Simulation summary

We ran PBEsol ΔSCF on r2SCAN+rVV10 geometries on a C atom (in a molecule with no bond to the surface; bonded to H, 2 C and Ru; one of 5 alike) of intact adsorbed (2,4-dimethylpentadienyl)(ethylcyclopentadienyl)ruthenium on non-crystalline Al2O3 carrying 7.2 OH per nm² of surface (θ = 0.90 nm⁻²) (remark: not checked against measurements; one small patch, and a learned potential made the glass; the surface is metastable, as it has a lower form) and found that its core-level C 1s binding-energy shift (relative to C bonded to H, 2 C and Ru in gaseous Ru(EtCp)(dmpd), a mean over 5 such atoms) is -0.30 eV.
We ran HSE06 ΔSCF on r2SCAN+rVV10 geometries on a C atom (in C3H9O3Si; bonded to 3 H and O; one of 3 alike) of the adsorbed product of the step O-H* + SiPh(OMe)3 → O-Si(OMe)3* + C6H6 on non-crystalline SiO2 carrying 4.1 OH per nm² of surface (θ = 0.69 nm⁻²) (remark: not checked against measurements; one small patch, and a learned potential made the glass; the surface is metastable, as it has a lower form; the product may have lower forms) and found that its C 1s core-level shift vs. C bonded to 3 H and O in gas-phase SiPh(OMe)3 is 0.10 eV.